Computed values

When N8Sc3Ti5 in R-3m, rhombohedral (uniaxial strain ∥ [1-100]: +2%) is calculated with r²SCAN, the lattice constant a is 6.202 Å, the c is 14.97 Å, the calculated density is 4.915 g/cm3, the avg. NN distance rNN is 2.145 Å, the shortest Sc nearest-neighbour distance is 2.204 Å and the distance from scandium to the furthest atom in its first coordination sphere is 2.231 Å.

We ran HISS on In3As2Sb in Immm (+3% biaxial strain in the (001) plane) and found that its electronic DOS in a window of about ±0.2 eV centered on the Fermi energy is 0.484 states/eV per atom, its strain-induced change in total energy is 12.79 meV atom⁻¹ and its mean in-plane normal stress in the tension-positive convention is 2.376 GPa.